magnesium- and hafnium-codoped wurtzite AlN, with 16.7% and 16.7% of cation sites occupied, respectively, cell and ions relaxed to zero stress, single Al32Mg8Hf8N48 SQS cell / DFT-PBEsol / open-circuit LA velocity along c, vL^D: 7.42 km/s
AlN (wurtzite), Sc content 8.33% of cation sites, (0001) film, -2% biaxial strain, one Al44Sc4N48 SQS / DFT-r2SCAN (remark: not checked against measurements) / open-circuit LA velocity along c, vL^D: 10.95 km/s
wurtzite AlN with Zn on 8.33% of the cation sites and Ti on 8.33% of the cation sites, (0001) film at +1% biaxial strain, one quasi-random Al40Zn4Ti4N48 cell / r²SCAN+rVV10 (remark: not checked against measurements) / open-circuit LA velocity along c, vL^D: 9.80 km/s
wurtzite AlN with Be on 4.17% of the cation sites and Sn on 4.17% of the cation sites, stress-free, one quasi-random Al44Be2Sn2N48 cell / DFT-PBEsol / open-circuit LA velocity along c, vL^D: 10.37 km/s